AlYLa14 [P4/mmm], neutral La vacancy defect (VLa) (site 3 of 5), calculated in a cell of 32 atoms by mBEEF → density of states within about 0.4 eV of the Fermi energy 1.540 states/eV per atom